Task: estimate the transition-state theory on rev-vdW-DF2//r2SCAN+rVV10 result for the reaction N-H* + RuCp2 → N-Ru(C5H5)* + CpH (RuCp2 = bis(cyclopentadienyl)ruthenium) on α-cristobalite SiO2(101) surface with 4.9 NH2 groups per nm² (1.63 nm² cell, gas at 10 Pa) (remark: not checked against measurements; the slab has a lower form; the surface is metastable, as it has a lower form).
Answer: activation energy from the local Arrhenius slope for gaseous product desorption at 250 °C 1.03 eV and log10 of the rate coefficient for desorption of the gaseous product in s⁻¹ at 250 °C 8.4

Task: estimate the transition-state theory on optB88-vdW//r2SCAN+rVV10 result for the reaction HfCl4 → HfCl3* + Cl* at a full inhibitor layer of trimethylamine (bound by NMe3 → C3H8N* + ½ H2; 3.4 per nm²) on clean tungsten (110) surface (1.48 nm² cell, gas at 10 Pa) (remark: not checked against measurements; from a constrained structure, not a true saddle; the inhibitors move aside, over an unknown barrier; the top may be a constrained point on the way into the layer; with estimated vibrations).
Answer: Arrhenius parameter Ea for the rate constant from the adsorbed state at 250 °C 0.22 eV

Q: What does r2SCAN+rVV10 give for Mo(CO)6 adsorbed on a full inhibitor layer of aniline (bound by aniline → C6H6N* + ½ H2; 4.5 per nm²), less one molecule per cell, on clean TiN (100) facet (1.78 nm² cell) (remark: its electronic state is in doubt)?
A: The shortest O–H distance between the molecule and an inhibitor (O in the molecule, H in the inhibitor) is 2.46 Å, the Mo height of the precursor above the pristine layer's top heavy atom is 1.8 Å and the net Bader charge on the adsorbed molecule is -0.05 e.

Task: estimate the rev-vdW-DF2//r2SCAN+rVV10 result for the reaction NiCp2 → C10H9Ni* + H* (by C-H scission; NiCp2 = bis(cyclopentadienyl)nickel) at a full inhibitor layer of aniline (bound by aniline → C6H6N* + ½ H2; 1.9 per nm²) on clean ruthenium (0001) surface (1.57 nm² cell) (remark: not checked against measurements).
Answer: ΔE_rxn (separated reactants → adsorbed products) -1.42 eV

Q: What does transition-state theory on HSE06-D3(BJ)//r2SCAN+rVV10 give for bis(cyclopentadienyl)ruthenium adsorbed on hydroxylated monoclinic HfO2(-111), with 2.3 terminal OH and 2.3 bridging OH per nm² (1.31 nm² cell, gas at 10 Pa) (remark: not checked against measurements; the reference surface relaxed to a lower form)?
A: The log10(equilibrium coverage) of the molecularly adsorbed species at 250 °C, as a fraction of sites and with reactions neglected is -4.0.

Q: What does transition-state theory on r2SCAN+rVV10 give for the reaction MoCl5 → MoCl4* + Cl* at a full inhibitor layer of (dimethylamino)trimethylsilane (bound by SiMe3(NMe2) → SiC5H14N* + ½ H2; 2.0 per nm²) on clean copper (100) surface (1.01 nm² cell, gas at 10 Pa) (remark: not checked against measurements; an unconfirmed saddle; the adsorbed precursor is ionized, so this holds only at about one per cell; with estimated vibrations)?
A: The base-10 logarithm of the per-site net rate in s⁻¹ at 250 °C, assuming no competing reactions is 4.1, the base-10 logarithm of the per-site net rate in s⁻¹ at 400 °C, assuming no competing reactions is 4.1 and the base-10 logarithm of the per-site net rate in s⁻¹ at 550 °C, assuming no competing reactions is 3.8.

Q: What does transition-state theory on optB88-vdW//r2SCAN+rVV10 give for the reaction [C6H5N]H* + InCp → [C6H5N]In* + CpH (InCp = (cyclopentadienyl)indium) at a full inhibitor layer of aniline (bound by aniline + OH* → C6H6N* + H2O; 4.5 per nm²), less one molecule per cell, on non-crystalline Al2O3 with 7.2 surface OH groups per square nanometer (1.11 nm² cell, gas at 10 Pa) (remark: not checked against measurements; one patch of a glass that a learned potential made; the slab has a lower form; with estimated vibrations)?
A: The log10[k(250 °C)/s⁻¹] for the adsorbed precursor state reacting is 0.8.

Task: estimate the r2SCAN+rVV10 result for the reaction Mo(CO)6 → Mo(CO)5* + CO* at a full inhibitor layer of acetic acid (bound by AcOH → C2H3O* + O* + ½ H2; 3.9 per nm²) on clean molybdenum (110) surface (1.54 nm² cell) (remark: not checked against measurements; other bonds change too).
Answer: ΔE_rxn (separated reactants → adsorbed products) -1.27 eV